DFT results

[r2SCAN] hexagonal caesium thorate (space group P63/mcm, hexagonal): total magnetic moment per atom = 0.00 Bohr magnetons per atom
[r²SCAN+rVV10] orthorhombic YSI (space group Pmmn, orthorhombic): total magnetic moment per atom = 0.00 Bohr magnetons per atom
[r2SCAN] Th2Fe15Al2 (space group R-3m): total magnetic moment per atom = 1.90 Bohr magnetons per atom
[r2SCAN] LiFe2Ni6Ge4 (space group P6/mmm): total magnetic moment per atom = 0.00 Bohr magnetons per atom
[r2SCAN] CdPd2F6 (space group Pmn21): total magnetic moment per atom = 0.00 Bohr magnetons per atom
[r2SCAN] trigonal lithium strontium gallium nitride (LiSrGaN2) (space group P3m1, trigonal): total magnetic moment per atom = 0.00 Bohr magnetons per atom
[r2SCAN] Cu5AlS4 (space group P-42m): total magnetic moment per atom = 0.00 Bohr magnetons per atom
[PBE] monoclinic yttrium scandium oxide (YSc3O6) (space group C2/c, monoclinic): total magnetic moment per atom = 0.00 Bohr magnetons per atom
[r²SCAN0] KTaF6 (space group R-3): total magnetic moment per atom = 0.00 Bohr magnetons per atom
[r²SCAN+U] cubic manganese(II) hexafluorotitanate (space group Fm-3m, cubic): total magnetic moment per atom = 0.00 Bohr magnetons per atom
[HSEsol] hexagonal strontium silver arsenide (SrAgAs) (space group P-6m2, hexagonal): total magnetic moment per atom = 0.00 Bohr magnetons per atom
[r2SCAN] tetragonal manganese cobalt iridium germanide (MnCoIrGe) (space group P42/mmc, tetragonal): total magnetic moment per atom = 1.25 Bohr magnetons per atom
[r2SCAN] hexagonal Ce3MnBi5 intermetallic (space group P63/mcm, hexagonal): total magnetic moment per atom = 0.76 Bohr magnetons per atom
[PBE] cubic silver barium tantalum oxide (AgBa2TaO6) (space group Fm-3m, cubic): total magnetic moment per atom = 0.00 Bohr magnetons per atom
[PBE] Mg2Ag (space group P-62m): total magnetic moment per atom = 0.00 Bohr magnetons per atom
[r2SCAN] tetragonal silver(I) selenide (space group P4212, tetragonal): total magnetic moment per atom = 0.00 Bohr magnetons per atom
[r2SCAN] tetragonal rubidium nickel oxide (Rb3NiO2) (space group P42/mnm, tetragonal): total magnetic moment per atom = 0.17 Bohr magnetons per atom
[HSE06] InTa7O19 (space group P-6c2): total magnetic moment per atom = 0.00 Bohr magnetons per atom
[r2SCAN] hexagonal europium difluoride (space group P-62m, hexagonal): total magnetic moment per atom = 2.33 Bohr magnetons per atom
[r²SCAN+rVV10] AlAs (space group Pbam): total magnetic moment per atom = 0.00 Bohr magnetons per atom
[r²SCAN+rVV10] rhombohedral cesium indium iodide (CsInI3) (space group R-3, rhombohedral): total magnetic moment per atom = 0.00 Bohr magnetons per atom
[r2SCAN] orthorhombic CaSiP (space group Cmcm, orthorhombic): total magnetic moment per atom = 0.00 Bohr magnetons per atom
[r2SCAN] monoclinic manganese vanadium sulfide (MnV2S4) (space group C2/m, monoclinic) (remark: the magnetic order is undecided): total magnetic moment per atom = 0.00 Bohr magnetons per atom
[r2SCAN] hexagonal LuAuAl intermetallic (space group P-62m, hexagonal): total magnetic moment per atom = 0.00 Bohr magnetons per atom